First-principles data

compound  space group  case  functional  remark  result
TaNbCrRu  P4mm  (110) surface, 8.7 Å film  hybrid DFT (HSE06)  doubtful: the cells may be in different spin or electronic states, so their differences needn't come from the stated change  mean density of states in a window of roughly ±0.2 eV centred on E<sub>F</sub> 0.547 states/eV per atom
(110)-oriented FeCo<sub>2</sub>Ni surface  #99  thickness t = 7.0 Å  BEEF-vdW  -  mean density of states in a window of roughly ±0.2 eV centred on E<sub>F</sub> 1.077 states/eV per atom; spin polarisation of the electronic states near the Fermi level -70.55 %; highest spin magnetic moment among all atomic sites 2.901 Bohr magnetons
ruthenium (Ru)  #166  (11-20) facet, thickness t = 5.4 Å  hybrid DFT (HSE06)  -  mean density of states in a window of roughly ±0.2 eV centred on E<sub>F</sub> 0.732 states/eV per atom
(110)-oriented Ba<sub>3</sub>Mg<sub>4</sub>La surface  #123  thickness t = 14.6 Å  hybrid DFT (HSE06)  -  mean density of states in a window of roughly ±0.2 eV centred on E<sub>F</sub> 0.911 states/eV per atom
WIr  -  (110)-oriented slab, ~8 Å thick ({100} of the parent cubic lattice), outermost Ir replaced by Co  DFT (r2SCAN)  -  mean density of states in a window of roughly ±0.2 eV centred on E<sub>F</sub> 0.753 states/eV per atom; spin polarisation of the electronic states near the Fermi level -20.88 %; highest spin magnetic moment among all atomic sites 1.762 Bohr magnetons
dihafnium nitride (Hf<sub>2</sub>N)  #58  -  r2SCAN+D3(BJ)-ATM  -  mean density of states in a window of roughly ±0.2 eV centred on E<sub>F</sub> 0.387 states/eV per atom
Ti2WCu  P4/mmm  -  DFT (PBEsol)  -  mean density of states in a window of roughly ±0.2 eV centred on E<sub>F</sub> 0.952 states/eV per atom; mean Fermi velocity ⟨v<sub>F</sub>⟩ 3.351 10⁵ m/s; G<sub>H</sub> 59.67 GPa; polycrystalline Young's modulus (Hill) 159.7 GPa; C<sub>11</sub> 245.7 GPa; C<sub>12</sub> 154.8 GPa
Hf<sub>2</sub>NiC  #63  -  vdW-DF3-opt2  -  mean density of states in a window of roughly ±0.2 eV centred on E<sub>F</sub> 0.432 states/eV per atom
RhPd  -  (11-20)-oriented slab, ca. 10 Å thick, outermost palladium exchanged for platinum  DFT (r2SCAN)  -  mean density of states in a window of roughly ±0.2 eV centred on E<sub>F</sub> 1.673 states/eV per atom
(100)-oriented TiPtAu surface  #129  thickness t = 10.1 Å  r2SCAN+rVV10  -  mean density of states in a window of roughly ±0.2 eV centred on E<sub>F</sub> 0.705 states/eV per atom
SnSi8C  R3m  (11-20) surface, 7.5 Å film  DFT (LDA)  -  mean density of states in a window of roughly ±0.2 eV centred on E<sub>F</sub> 0.260 states/eV per atom
ruthenium dinitride (RuN<sub>2</sub>)  #58  (001) facet, thickness t = 5.3 Å  r2SCAN+SOC  -  mean density of states in a window of roughly ±0.2 eV centred on E<sub>F</sub> 0.189 states/eV per atom
Mg3PdIn  -  (001) film, about 9 Å thick (on the ordered crystal's own axes)  WC  doubtful  mean density of states in a window of roughly ±0.2 eV centred on E<sub>F</sub> 0.578 states/eV per atom
(100)-oriented Ti<sub>5</sub>AlPb<sub>2</sub> surface  #140  thickness t = 10.6 Å  optPBE-vdW  -  mean density of states in a window of roughly ±0.2 eV centred on E<sub>F</sub> 1.376 states/eV per atom
(10-10)-oriented β-diniobium carbide surface  -  thickness t = 15.6 Å  rev-vdW-DF2  -  mean density of states in a window of roughly ±0.2 eV centred on E<sub>F</sub> 0.531 states/eV per atom
(010)-oriented FeCo<sub>2</sub>B surface  #62  thickness t = 13.0 Å  hybrid DFT (HSE06)  -  mean density of states in a window of roughly ±0.2 eV centred on E<sub>F</sub> 0.243 states/eV per atom; spin polarisation of the electronic states near the Fermi level -1.18 %; highest spin magnetic moment among all atomic sites 3.107 Bohr magnetons
(100)-oriented Sc<sub>3</sub>SeS<sub>2</sub> surface  #71  thickness t = 5.5 Å  HSE12s  -  mean density of states in a window of roughly ±0.2 eV centred on E<sub>F</sub> 0.508 states/eV per atom
HfMn<sub>2</sub>P<sub>2</sub>  -  (100)-oriented slab, ~8 Å thick, indexed on the ordered crystal's axes, outermost Mn replaced by Cr  DFT (r2SCAN)  -  mean density of states in a window of roughly ±0.2 eV centred on E<sub>F</sub> 0.431 states/eV per atom; spin polarisation of the electronic states near the Fermi level 19.59 %; highest spin magnetic moment among all atomic sites 3.041 Bohr magnetons
(11-20)-oriented Ti<sub>2</sub>Cr<sub>2</sub>C<sub>3</sub>N surface  #166  thickness t = 4.4 Å  r2SCAN+rVV10  -  mean density of states in a window of roughly ±0.2 eV centred on E<sub>F</sub> 0.636 states/eV per atom
Zr<sub>3</sub>FeCu  #12  -  DFT (LDA)  -  mean density of states in a window of roughly ±0.2 eV centred on E<sub>F</sub> 1.006 states/eV per atom
Y<sub>6</sub>PdBi<sub>2</sub>  #189  -  DFT (PBEsol)  -  mean density of states in a window of roughly ±0.2 eV centred on E<sub>F</sub> 1.464 states/eV per atom; G<sub>H</sub> 32.41 GPa; polycrystalline Young's modulus (Hill) 82.85 GPa; C<sub>11</sub> 102.3 GPa; C<sub>12</sub> 47.09 GPa; C<sub>13</sub> 42.41 GPa
(100)-oriented AuSnSb<sub>2</sub> surface  #65  thickness t = 5.9 Å  hybrid DFT (HSE06)  doubtful  mean density of states in a window of roughly ±0.2 eV centred on E<sub>F</sub> 0.354 states/eV per atom
Zr2Ge  -  (100) film, about 8 Å thick  DFT (PBEsol)  -  mean density of states in a window of roughly ±0.2 eV centred on E<sub>F</sub> 1.182 states/eV per atom
(001)-oriented WRh<sub>2</sub> surface  #141  thickness t = 22.9 Å  SG4  -  mean density of states in a window of roughly ±0.2 eV centred on E<sub>F</sub> 0.779 states/eV per atom